C18H15BrF3NO (P1) by TASK (remark: doubtful) → effective mass of electrons 3.29 mₑ
orthorhombic In₂Au₄SbBi (#66) by PET-MAD-S 1.6 (machine-learned potential) → formation energy per atom -0.07 eV per atom
rhombohedral Ag₂Zn₃Tl₃ (#155) by OFR2 → formation energy per atom 0.20 eV per atom
tetragonal MgLaAgPb₂ (#119) by r2SCAN meta-GGA → formation energy per atom -0.37 eV per atom
cubic MnFe₇ (#229) by DFT (PBEsol) (remark: without LO-TO splitting) → highest optical phonon frequency at Γ 340 cm^-1
rhombohedral LiLuS₂ (#166) by TM → effective mass of electrons 0.42 mₑ
Pb3ZnS4 (P4/mmm) by DFT (PBEsol) → formation energy per atom -0.47 eV per atom
PbSn2Cd2Te5 (I4mm) by PET-OMat-S (machine-learned potential) (remark: without LO-TO splitting) → highest optical phonon frequency at Γ 117 cm^-1
trigonal KMgBiI₆ (#149) by PET-OMAD-S (machine-learned potential) → bulk modulus B 11 GPa
La2Cu6In (P-3m1) by PET-MAD-S 1.6 (machine-learned potential) → formation energy per atom -0.17 eV per atom
rhombohedral Ru₃Cu₂ (#166) by r2SCAN meta-GGA → density of states within about 0.2 eV of the Fermi energy 1.156 states/eV per atom
C17H15AsO4 (P1) by rVV10 (remark: doubtful: the cell isn't fully relaxed) → directional harmonic mean hole mass ⟨1/mh*⟩⁻¹ 3.688 mₑ